Calculations on Sb substituting for P in Na2Mn2PAs [P4mm] (1 in 4) with DFT-LDA (remark: doubtful: it includes the strain energy of another functional's geometry) yield a ΔE$_{sub}$ of 1.4 eV. Calculations on the $\mathrm{Sn_{Ga}}$ defect in ordered In$_{0.75}$Ga$_{0.25}$Se$_{0.75}$S$_{0.25}$ [P3m1, trigonal] (ε$_{biaxial}$ = -1.6%, strain plane (0001) in the ordered-cell basis, doping level 1/4) with PBE+D3(BJ) (remark: doubtful) yield a ΔE$_{sub}$ of 1.3 eV.